Simulation summary

TM gives SnGeP₄Te₈ (C2/m, no. 12) (remark: doubtful: it includes the strain energy of another functional's geometry) a formation enthalpy of 0.09 eV atom⁻¹.

MACE-MPA-0 (machine-learned potential) predicts that strontium magnesium oxide (SrMg₂O₃) (Immm, no. 71) has a formation enthalpy of -2.79 eV atom⁻¹.

WC predicts that cesium rubidium magnesium iodide (CsRbMgI₄) (Cmcm, no. 63) (remark: doubtful: it includes the strain energy of another functional's geometry) has a formation enthalpy of -1.48 eV atom⁻¹.

MACE-MPA-0 (machine-learned potential) predicts that VMn₃ intermetallic (Pm3̄m, no. 221) has a formation enthalpy of -0.03 eV atom⁻¹.

SevenNet-0 (machine-learned potential) gives lutetium yttrium aluminum oxide (Lu₂YAlO₆) (R3̄, no. 148) a formation enthalpy of -3.38 eV atom⁻¹.

LAK predicts that Pb₅GeO₈ (P1̄, no. 2) (remark: doubtful: it includes the strain energy of another functional's geometry) has a formation enthalpy of -1.44 eV atom⁻¹.

MACE-MPA-0 (machine-learned potential) gives Ir₄AuSn₅ intermetallic (P4/mmm, no. 123) a formation enthalpy of 0.08 eV atom⁻¹.

PBEsol gives barium copper oxide (BaCu₃O₄) (Pm3̄n, no. 223) (remark: doubtful: two programs disagree under PBEsol) a formation enthalpy of -0.98 eV atom⁻¹.